DFT results

- reaction Mo(acac)2* + O* → Mo(acac)* + CH3C(O)2CHC(CH3)O* on Mo(321), acac: acetylacetonate: harmonic transition-state theory on optB88-vdW//rev-vdW-DF2 (remark: the same calculation in rev-vdW-DF2 missed its lab check on barriers; a much lower path may exist; only an estimate, as no saddle converged) log10 of the forward rate constant in s⁻¹ (200 °C, per site at unit coverages) -11.8, log10 of the forward rate constant in s⁻¹ (300 °C, per site at unit coverages) -7.3, log10 of the forward rate constant in s⁻¹ (400 °C, per site at unit coverages) -4.1, log10 of the backward rate constant in s⁻¹ (300 °C, per site at unit coverages) -3.4
- decomposition of surface-bound SiH$_3$CH$_3$ to surface-bound CH$_3$ and SiH$_3$ on silicon-terminated NiSi$_2$(111): harmonic transition-state theory on RPBE//rev-vdW-DF2 (remark: the reactant is unbound in this method, so this means little) log10 of the forward rate constant in s⁻¹ (200 °C) -7.4, log10 of the forward rate constant in s⁻¹ (300 °C) -4.1, log10 of the forward rate constant in s⁻¹ (400 °C) -1.8
- elementary step WOCl$_2$* + * → WOCl* + Cl* on tetragonal WSi$_2$(112) with Si termination: harmonic transition-state theory on optB88-vdW//rev-vdW-DF2 (remark: the same calculation in rev-vdW-DF2 missed its lab check on barriers) log10 of the forward rate constant in s⁻¹ (200 °C) 12.0, log10 of the forward rate constant in s⁻¹ (300 °C) 12.1, log10 of the forward rate constant in s⁻¹ (400 °C) 12.2, log10 of the backward rate constant in s⁻¹ (300 °C, per site at unit coverages) 2.7
- O–H bond scission in adsorbed OH on Ru(0001) with an O precoverage of 7.9 × 10^14 cm⁻², surface cell area 1.02 nm²: harmonic transition-state theory on rev-vdW-DF2 (remark: this method missed its lab check on clean surfaces' barriers) log10 of the forward rate constant in s⁻¹ (200 °C) 0.5, log10 of the forward rate constant in s⁻¹ (300 °C) 2.6, log10 of the forward rate constant in s⁻¹ (400 °C) 4.1, log10 of the backward rate constant in s⁻¹ (300 °C, per site at unit coverages) 3.2
- reaction cyclo[CCHCCHCH]* → CHCCHCHC* on N-terminated ε-TaN(10-11): harmonic transition-state theory on rev-vdW-DF2 (remark: this method missed its lab check on barriers) log10 of the forward rate constant in s⁻¹ (200 °C) 1.7, log10 of the forward rate constant in s⁻¹ (300 °C) 3.8, log10 of the forward rate constant in s⁻¹ (400 °C) 5.3, log10 of the backward rate constant in s⁻¹ (300 °C) 0.8
- elementary step AlBrI$_3$* → AlI$_3$* + Br* at the Al/Sc-terminated (111) surface of Al$_3$Sc: harmonic transition-state theory on optB88-vdW//rev-vdW-DF2 (remark: the same calculation in rev-vdW-DF2 missed its lab check on barriers; a lower path, on which other bonds change too, may exist) log10 of the forward rate constant in s⁻¹ (200 °C) 3.4, log10 of the forward rate constant in s⁻¹ (300 °C) 5.1, log10 of the forward rate constant in s⁻¹ (400 °C) 6.2, log10 of the backward rate constant in s⁻¹ (300 °C, per site at unit coverages) -2.6
- SiH$_4$* + Cl* -> SiH$_3$* + HCl* step on the Ru/Si-terminated CsCl-type RuSi(110) slab: harmonic transition-state theory on r2SCAN+rVV10//rev-vdW-DF2 (remark: the same calculation in rev-vdW-DF2 missed its lab check on barriers; no saddle was found on the path) log10 of the forward rate constant in s⁻¹ (200 °C, per site at unit coverages) 5.4, log10 of the forward rate constant in s⁻¹ (300 °C, per site at unit coverages) 7.0, log10 of the forward rate constant in s⁻¹ (400 °C, per site at unit coverages) 8.1, log10 of the backward rate constant in s⁻¹ (300 °C, per site at unit coverages) 13.1
- the reaction cyclo[CH(SiCl3)CHCHCHCH]* → (Cp)* + SiCl3* on Si-terminated PtSi(011) (axes b < a < c): harmonic transition-state theory on rev-vdW-DF2 (remark: this method missed its lab check on barriers; only an estimate, as no saddle converged) log10 of the forward rate constant in s⁻¹ (200 °C) -9.1, log10 of the forward rate constant in s⁻¹ (300 °C) -5.2, log10 of the forward rate constant in s⁻¹ (400 °C) -2.5, log10 of the backward rate constant in s⁻¹ (300 °C, per site at unit coverages) -6.0, log10 of the reaction probability per collision from the gas (300 °C) -6.1
- elementary step CH$_2$CH* → C$_2$H$_2$* + H* at the Hf/N-terminated (100) surface of HfN: harmonic transition-state theory on optB88-vdW//rev-vdW-DF2 (remark: the same calculation in rev-vdW-DF2 missed its lab check on barriers; the program warned about an electronic state) log10 of the forward rate constant in s⁻¹ (200 °C) 4.0, log10 of the forward rate constant in s⁻¹ (300 °C) 5.5, log10 of the forward rate constant in s⁻¹ (400 °C) 6.6, log10 of the backward rate constant in s⁻¹ (300 °C, per site at unit coverages) 5.6
- the reaction Si3H8* → SiH3SiH2* + SiH3* on Si-terminated C54-TiSi2(111) precovered with 10.3 Cl per nm², 1.36 nm² cell: harmonic transition-state theory on rev-vdW-DF2 (remark: this method missed its lab check on clean surfaces' barriers; the surface itself rearranges; the layer rearranges into a lower form than its reference; an adsorbed state may be short-lived; it may split as it lands; the layer has a lower arrangement that the search missed; the saddle has no imaginary mode on a rigid slab; counts from the reactant's rearranged layer; the top may be too high, as its layer is in a higher form than the reactant's; may include a further rebuilding of the surface) log10 of the forward rate constant in s⁻¹ (200 °C) -13.6, log10 of the forward rate constant in s⁻¹ (300 °C) -9.5, log10 of the forward rate constant in s⁻¹ (400 °C) -6.5
- surface reaction Nb(CH$_3$O)$_2$_ads + H_ads → Nb(CH$_3$O)_ads + CH$_3$OH_ads on Si-terminated NbSi$_2$(10-12): harmonic transition-state theory on r2SCAN+rVV10//rev-vdW-DF2 (remark: the same calculation in rev-vdW-DF2 missed its lab check on barriers; a lower path, on which other bonds change too, may exist; only an estimate, as no saddle converged) log10 of the forward rate constant in s⁻¹ (200 °C, per site at unit coverages) -10.5, log10 of the forward rate constant in s⁻¹ (300 °C, per site at unit coverages) -6.4, log10 of the forward rate constant in s⁻¹ (400 °C, per site at unit coverages) -3.5, log10 of the backward rate constant in s⁻¹ (300 °C, per site at unit coverages) 2.9
- reaction NH$_3$* + O* → NH$_2$* + OH* on Rh(111) precovered with 9.9 O per nm², surface cell area 1.01 nm²: harmonic transition-state theory on optB88-vdW//rev-vdW-DF2 (remark: the same calculation in rev-vdW-DF2 missed its lab check on clean surfaces' barriers; the layer rearranges into a higher form than its reference, and a lower one may exist; the search may have missed a lower arrangement of the layer) log10 of the forward rate constant in s⁻¹ (200 °C, per site at unit coverages) -0.1, log10 of the forward rate constant in s⁻¹ (300 °C, per site at unit coverages) 2.2, log10 of the forward rate constant in s⁻¹ (400 °C, per site at unit coverages) 3.9, log10 of the backward rate constant in s⁻¹ (300 °C, per site at unit coverages) 7.9